DFT results

We ran LDA on Co₁₁Si₅ in Pm-3m and found that its formation energy is -0.39 eV atom⁻¹.
When In3Al2P5 in Cm is calculated with PBEsol, the hole effective mass (harmonic mean over directions) is 0.245 m0, the GH is 37.04 GPa, the Young's modulus (Voigt–Reuss–Hill average) is 95.30 GPa, the VRH Poisson's ratio is 0.286 and the empirically estimated Vickers hardness is 5.593 GPa.
When an Au dopant on a Fe site (next to 8 Al and 4 Fe) in Fe₃Al₄ in C2/m (Au doping level: 5.56%) is calculated with PBEsol, the DOS within ~0.4 eV of EF is 0.603 states/eV per atom, the spin polarization ratio near the Fermi energy is -32.90 %, the M_tot per cell is 27.27 μB and the largest on-site spin moment is 1.865 μB.
When a nanosheet of PtSSe in Cm (2-layer) is calculated with r2SCAN+D3(BJ) (remark: doubtful), the ionization potential is 5.41 eV.
We ran AM05 on the (100) surface of Mg2CdZn2Te5 in I-4m2 (4.4 Å film) (remark: doubtful: it includes the strain energy of another functional's geometry) and found that its γ_surf is 0.27 J m⁻².
When V₈Mo in I4/mmm is calculated with PET-MAD-S 1.6 (machine-learned potential) (remark: without LO-TO splitting), the ω_max(Γ) is 263 cm⁻¹.
When barium platinate in P6₃mc is calculated with SevenNet-l3i5 (machine-learned potential), the formation energy is -1.49 eV atom⁻¹.
We ran r2SCAN on the (010) surface of YRuSi in Pnma (6.4 Å film) and found that its E_vac − EF is 3.69 eV.
We ran r2SCAN on Zn substituting for Co in CoPt3 in Pm-3m (1 in 8) (remark: doubtful) and found that its energy of substitution is -0.86 eV.
When NbCrP in P-62m is calculated with PBEsol, the volume per atom is 13.1 Å³ per atom.
When the (101) surface of Hf3Si2 in P4/mbm (6.4 Å film) is calculated with GAM, the DOS within ~0.2 eV of EF is 0.879 states/eV per atom.
We ran HSE06 on a (100) slab of Sn₂Te₅ in C2/m (17.5 Å thick film) and found that its calculated bandgap energy is 1.24 eV.
We ran r2SCAN+SOC on zirconium monosulfide in I4₁md (remark: doubtful: the gap is so narrow that the bands may be crossed or inverted) and found that its calculated bandgap energy is 0.11 eV. In the lab, ZrS (NaCl type, Fm-3m) shows a band gap of 0 eV (a metal, no gap).
We ran PBEsol on a vanadium dopant on a Mo site in InMoO₄F in C2/m (1/4 substitution) and found that its M_tot per cell is 1 μB and its largest on-site spin moment is 0.275 μB.
We ran PBEsol on a Mn dopant on an Os site in alpha-osmium tetraphosphide (1/6 substitution) and found that its M_tot per cell is 1 μB and its largest on-site spin moment is 0.925 μB.
When a (11-20) slab of hexagonal perovskite rubidium cobalt trichloride (10.4 Å thick film) is calculated with MACE-MPA-0 (machine-learned potential), the γ_surf is 0.19 J m⁻².